Computed values

Within HSE06 (partly with r2SCAN force constants) + T-matrix and Boltzmann transport, Ta replacing Ga in ZnInGaO4 (space group R3m) (modeled as ordered, 1 x 10^20 defects per cm^3 of charge +2, ignoring phonon scattering by free carriers, mean over all directions) (remark: the same calculation in r2SCAN missed its lab check on dopants that give free carriers; the defect's scattering is probably a little low; the real, disordered material conducts heat much less well) is found to have a lattice thermal conductivity at 300 K with defect scattering from force-constant changes only of 23.1 W/m·K.
an N vacancy with added 2 H near the interface of SiO2 on GaN(1-100) (0.5 Å into the GaN from interface 1) was studied in TASK (remark: one site in one model; shallow levels aren't counted; the passivant doesn't stay bonded at the defect; the defect moves or rebonds away from this site; includes a wider rearrangement of the stack), where its stable defect charge at E_F − E_V = 0, with E_V that of GaN equals 3 e.